[DD-PBE0] V_O in a-In-Ga-Zn-O (In:Ga:Zn = 1:1:4), 156-atom sample no. 1 (remark: a learned potential made the glass; not checked against measurements): Em (long-range, from the deepest site), q = +2 = 1.70 eV
[HISS] H_i in a-In-Zn-O (In:Zn = 2:1), 168-atom sample no. 5 (remark: a learned potential made the glass; the activation energy is too high, to judge by measurements): Em (long-range, from the deepest site), q = +1 = 1.46 eV